Simulation summary

Crystal, Space group, System, Theory, Result
Ge1 Hf2 O8 Si1, Pm, shear strain of +3% between the [001] and [010] directions, DFT-PBEsol, E_strain 3.720 meV per atom; τ_shear 3.777 GPa
F6 Pt1 Rb2, P3̄m1, constrained to the K₂PtF₆ lattice, DFT-PBE, total (electronic + ionic) dielectric constant 5
Ag1 Au1 Pd2, C2/m, -, DFT-PBE, frequency of the lowest Γ-point optical mode (negative values denote imaginary frequencies) 78.06 1/cm
KYZn2Sb2, Pmm2, at 3 GPa, DFT-PBE, lattice parameter a 4.225 Å; b 4.465 Å; unit-cell edge length c 7.817 Å; D_calc 5.655 g/cm³; mean NN distance 2.793 Å; average first-shell bond length around the Zn site 2.566 Å